AgF$_{2}$LiPb$_{2}$Te$_{2}$ (P$\bar{4}$m2) / LDA / formation energy: -1.2 eV/atom
Ga$_{4}$Sb$_{2}$SnTe (Fmm2), (001)-plane biaxial strain: +1.6% / r2SCAN+D3(BJ) / energy difference ΔE with respect to the unstrained lattice: 3.523 meV/atom / half-trace of the in-plane stress tensor (compression negative): 1.160 GPa